Calculated properties

Within r2SCAN-D4//ωB97X-D3(BJ), gaseous SnMe3(NMe2) (name: (dimethylamido)trimethyltin) (remark: not checked against measurements) is found to have a vertical ionization energy of 7.32 eV and an adiabatic ionization energy of 6.75 eV.
gaseous PtF2 (name: platinum difluoride) was studied in ωB97M-V//ωB97X-D3(BJ) (remark: not checked against measurements), where its vertical ionization energy equals 11.46 eV, its adiabatic ionization energy equals 11.37 eV, its vertical electron affinity equals 2.91 eV, its adiabatic electron affinity equals 3.16 eV and its anion vertical detachment energy equals 3.37 eV.
Within B2GP-PLYP-D3(BJ)//ωB97X-D3(BJ), gaseous Zr(OMe)4(OH2) (name: aquatetramethoxozirconium) (remark: not checked against measurements) is found to have a vertical ionization energy of 9.66 eV and an adiabatic ionization energy of 8.33 eV.
Within ωB97M-V//ωB97X-D3(BJ), gaseous SiH3(NHtBu) (name: (tert-butylamino)silane) (remark: not checked against measurements) is found to have a vertical ionization energy of 8.80 eV and an adiabatic ionization energy of 8.34 eV.
gaseous CF2CFCF2 (name: pentafluoroallyl radical) was studied in PBE0-D3(BJ)//ωB97X-D3(BJ) (remark: not checked against measurements), where its vertical ionization energy equals 8.18 eV, its vertical electron affinity equals 0.07 eV and its anion vertical detachment energy equals 2.25 eV.
Within r2SCAN-D4//ωB97X-D3(BJ), gaseous Ir(acac)(C4H6) (name: (acetylacetonato)(butadiene)iridium) (remark: not checked against measurements) is found to have a vertical ionization energy of 7.10 eV, an adiabatic ionization energy of 6.89 eV, an adiabatic electron affinity of 0.33 eV and an anion vertical detachment energy of 0.49 eV.
gaseous NiCp(OH) (name: (cyclopentadienyl)(hydroxo)nickel) was studied in B2GP-PLYP-D3(BJ)//ωB97X-D3(BJ) (remark: not checked against measurements), where its vertical ionization energy equals 8.64 eV and its adiabatic ionization energy equals 8.40 eV.
Within B2GP-PLYP-D3(BJ)//ωB97X-D3(BJ), gaseous GaF2I (name: difluoroiodogallium) is found to have a vertical ionization energy of 10.71 eV.
Within r2SCAN-D4//ωB97X-D3(BJ), gaseous RhClBr (name: bromochlororhodium) (remark: not checked against measurements) is found to have a vertical ionization energy of 9.42 eV, a vertical electron affinity of 3.15 eV, an adiabatic electron affinity of 3.23 eV and an anion vertical detachment energy of 3.32 eV.
gaseous ZnEt(SH) (name: ethyl(sulfanyl)zinc) was studied in B2GP-PLYP-D3(BJ)//ωB97X-D3(BJ) (remark: not checked against measurements), where its vertical ionization energy equals 9.32 eV, its adiabatic ionization energy equals 9.01 eV, its adiabatic electron affinity equals 0.04 eV and its anion vertical detachment energy equals 0.91 eV.
Within ωB97M-V//ωB97X-D3(BJ), gaseous Si(vinyl)Cl (name: chloro(vinyl)silicon) (remark: not checked against measurements) is found to have a vertical ionization energy of 8.96 eV, an adiabatic ionization energy of 8.54 eV, a vertical electron affinity of 0.73 eV, an adiabatic electron affinity of 1.01 eV and an anion vertical detachment energy of 1.18 eV.
gaseous Mn(iPr-amd) (name: (N,N'-diisopropylacetamidinato)manganese) was studied in PBE0-D3(BJ)//ωB97X-D3(BJ) (remark: not checked against measurements), where its vertical ionization energy equals 6.03 eV, its adiabatic ionization energy equals 5.79 eV, its vertical electron affinity equals 0.12 eV, its adiabatic electron affinity equals 0.22 eV and its anion vertical detachment energy equals 0.30 eV.
gaseous acnac (name: the neutral radical of the 4-methylamino-3-penten-2-onato ligand) was studied in ωB97M-V//ωB97X-D3(BJ) (remark: not checked against measurements), where its vertical ionization energy equals 8.64 eV, its adiabatic ionization energy (the cation is rearranged) equals 6.00 eV, its vertical electron affinity equals 1.83 eV and its anion vertical detachment energy equals 2.55 eV.
gaseous SnF2(NH2) (name: amidodifluorotin) was studied in B2GP-PLYP-D3(BJ)//ωB97X-D3(BJ) (remark: not checked against measurements), where its vertical ionization energy equals 9.57 eV, its vertical electron affinity equals 2.60 eV, its adiabatic electron affinity equals 3.24 eV and its anion vertical detachment energy equals 3.81 eV.
Within r2SCAN-D4//ωB97X-D3(BJ), gaseous Fe(C2H4)(CO)4 (name: tetracarbonyl(ethylene)iron) (remark: not checked against measurements; the double hybrid and the other functionals disagree) is found to have a vertical ionization energy of 8.49 eV, an adiabatic ionization energy of 7.86 eV and an adiabatic electron affinity (the anion is in loosely held pieces) of 1.33 eV.
gaseous AlCl2(NMe2) (name: dichloro(dimethylamido)aluminium) was studied in B2GP-PLYP-D3(BJ)//ωB97X-D3(BJ), where its vertical ionization energy equals 8.89 eV.